Simulation summary

compound; case; method; remark; minimum Co–Co bond length [Å]; upper end of the Co–Co bond-length range [Å]; bond length between surface Co and adsorbate C [Å]
uncovered (0001) face of cobalt; "surface Co atom (bonded to 9 Co, and to C of the adsorbate; level with the adsorbate-free surface's top heavy atom; one of 2 alike) beside intact adsorbed Mo(C6H6)2, coverage 1.19 per nm²"; r2SCAN+rVV10; partly dissociated, with a bond stretched by over 18%; 2.38; 2.49; 2.32